DFT results

MnRuSn4 (I4/mcm)
functional: r2SCAN
average Mn Bader charge: 0.59 e
average Ru Bader charge: -0.87 e
average Sn Bader charge: 0.07 e

C₆H₁₁NO₂ (P2₁/c, #14)
functional: r2SCAN+rVV10
average C Bader charge: 0.40 e
average H Bader charge: 0.13 e
average O Bader charge: -1.24 e
average N Bader charge: -1.32 e

Po₃Br (P-1, #2)
functional: r2SCAN+rVV10
average Po Bader charge: 0.21 e
average Br Bader charge: -0.62 e

Y₂WO₆ (P2₁2₁2₁, #19)
functional: r2SCAN
average Y Bader charge: 2.29 e
average W Bader charge: 3.14 e
average O Bader charge: -1.29 e